Ga2Sc2GeO8 in C2/m, V_O^0 (next to 3 Ga and 1 Sc), 26-atom simulation cell by HSE → calculated widest gap near the Fermi level 3.236 eV, calculated gap between filled and empty levels 3.236 eV